First-principles data

When the Cl_{O} defect in columbite-type MgNb2O6 (site 8d at 0.08 0.12 0.59) is calculated with r2SCAN with HSE06 band edges (remark: further charges may be stable), the zero-phonon line (ZPL) for hole capture at q = 0 is 3.81 eV, the reorganization energy for hole capture by the q = 0 defect is 0.95 eV, the average vibrational quantum for hole capture by a center of charge 0 is 72 meV, the lower-bound estimate of the Huang–Rhys parameter S for hole trapping in charge state 0 is 13.2, the classical barrier for nonradiative hole capture in charge state 0 is 2.17 eV and the peak emission energy Eem for hole capture at charge 0 (if radiative) is 2.86 eV.

We ran r2SCAN with HSE06 band edges on the Eu_{La} defect in LaSbO4 (No. 14) and found that its zero-phonon line (ZPL) for hole capture at q = -1 is 3.53 eV, its reorganization energy for hole capture by the q = -1 defect is 0.60 eV, its average vibrational quantum for hole capture by a center of charge -1 is 69 meV, its lower-bound estimate of the Huang–Rhys parameter S for hole trapping in charge state -1 is 8.7, its classical barrier for nonradiative hole capture in charge state -1 is 3.56 eV and its peak emission energy Eem for hole capture at charge -1 (if radiative) is 2.93 eV.

We ran r2SCAN with HSE06 band edges on the Ge_{Li} defect in Li2CaGeO4 (No. 121) and found that its zero-phonon line for electron capture in charge state +2 is 3.46 eV, its Franck–Condon shift for electron capture at charge +2 is 1.46 eV, its mean energy of the phonons coupled to electron capture by a center of charge +2 is 63 meV, its lower bound on the electron–phonon coupling strength (Huang–Rhys S) for electron capture at defect charge +2 is 23.0, its classical energy barrier to non-radiative electron capture by the defect in charge state +2 is 0.69 eV and its luminescence band maximum for radiative capture of an electron by the defect with charge +2 is 2.00 eV.

We ran r2SCAN with HSE06 band edges on the N_{i} defect in SrSiN2 (No. 14) and found that its zero-phonon line for electron capture in charge state 0 is 2.20 eV, its Franck–Condon shift for electron capture at charge 0 is 0.84 eV, its luminescence band maximum for radiative capture of an electron by the defect with charge 0 is 1.37 eV and its free-to-bound emission linewidth at 300 K (electron capture in charge state 0) is 0.63 eV.

When the N_{S} defect in NaErS2 (No. 166) is calculated with r2SCAN with HSE06 band edges, the zero-phonon line for electron capture in charge state 0 is 2.39 eV, the Franck–Condon shift for electron capture at charge 0 is 0.66 eV, the mean energy of the phonons coupled to electron capture by a center of charge 0 is 27 meV, the lower bound on the electron–phonon coupling strength (Huang–Rhys S) for electron capture at defect charge 0 is 25.0, the classical energy barrier to non-radiative electron capture by the defect in charge state 0 is 1.13 eV and the luminescence band maximum for radiative capture of an electron by the defect with charge 0 is 1.73 eV.

When the V_{P} defect in Be2Ge2AsP3 (No. 5) (site 2b at 0 0.78 0.5) is calculated with r2SCAN with HSE06 band edges, the zero-phonon line for electron capture in charge state +1 is 0.83 eV, the Franck–Condon shift for electron capture at charge +1 is 0.16 eV, the mean energy of the phonons coupled to electron capture by a center of charge +1 is 36 meV, the lower bound on the electron–phonon coupling strength (Huang–Rhys S) for electron capture at defect charge +1 is 4.4, the classical energy barrier to non-radiative electron capture by the defect in charge state +1 is 0.70 eV and the luminescence band maximum for radiative capture of an electron by the defect with charge +1 is 0.67 eV.

When the N_{O} defect in In7GaO12 (No. 15) (site 8f at 0.1 0.13 0.74) is calculated with r2SCAN with HSE06 band edges, the zero-phonon line (ZPL) for hole capture at q = -1 is 1.91 eV, the reorganization energy for hole capture by the q = -1 defect is 0.73 eV, the average vibrational quantum for hole capture by a center of charge -1 is 45 meV, the lower-bound estimate of the Huang–Rhys parameter S for hole trapping in charge state -1 is 16.2, the classical barrier for nonradiative hole capture in charge state -1 is 0.48 eV and the peak emission energy Eem for hole capture at charge -1 (if radiative) is 1.18 eV.

We ran HSE06 on the S_{In} defect in chalcopyrite AgInS2 (No. 122) and found that its zero-phonon line (ZPL) for hole capture at q = -1 is 0.83 eV, its reorganization energy for hole capture by the q = -1 defect is 0.28 eV, its average vibrational quantum for hole capture by a center of charge -1 is 21 meV, its lower-bound estimate of the Huang–Rhys parameter S for hole trapping in charge state -1 is 13.5, its classical barrier for nonradiative hole capture in charge state -1 is 0.27 eV and its peak emission energy Eem for hole capture at charge -1 (if radiative) is 0.55 eV.